Task: estimate the r²SCAN result for Sm-doped tetragonal (P42/nmc) ZrO2 with Sm on 18.8% of cation sites and compensating vacancies on 4.69% of O sites (fully relaxed, single Zr26Sm6O61 SQS) (remark: not checked against measurements; the tetragonal cell is distorted, and is tetragonal only on average; nearer to cubic than to tetragonal).
Answer: min(apc, bpc, cpc) 5.185 angstrom, intermediate pseudocubic lattice parameter 5.192 angstrom and longest pseudocubic lattice parameter 5.197 angstrom

Task: estimate the HSE06 on r2SCAN geometries result for an O atom (bonded to 1 In and 3 Zn; 3.36 Å from the defect) at an O vacancy (charge 0; the missing O was bonded to 2 In, 1 Ga and 1 Zn; nearest metals Ga at 1.6 Å, In at 1.8 Å, Zn at 2.3 Å, In at 2.7 Å and In at 3.5 Å) in amorphous In-Ga-Zn oxide (In:Ga:Zn = 5:1:6) (remark: such values missed their lab check; a learned potential made the glass).
Answer: ¹⁷O NMR quadrupolar coupling parameter C_Q 3.83 MHz

Q: What does r²SCAN give for N at the coincidence-site interface joining Ir(111) to TiN(001) (lowest-energy site, one solute atom per 1.02 nm², 16:11 surface unit cell match, twist angle 4.3°, TiN strain 3.6% and 0.3%) (remark: an idealized interface, with no sites tried inside the TiN)?
A: The distance between the nitrogen solute and its closest titanium neighbor is 1.93 angstrom, the distance between the nitrogen solute and its closest iridium neighbor is 1.93 angstrom, the closest N-N separation at the solute atom is 2.35 angstrom, the Bader partial charge of the N impurity atom is -1.07 e and the Voronoi volume VV of solute N is 9.2 Å^3.

Q: What does r²SCAN give for the asymmetric 54.0° grain boundary (-2 -11 8)/(-4 -1 2) (Σ63) in fcc Ir (remark: a lower structure may exist)?
A: The circumradius of the largest empty Delaunay sphere through the nuclei is 2.25 angstrom.